GaInPSb (Cm) was studied in WC, where its average volume per atom equals 27.4 Å³/atom.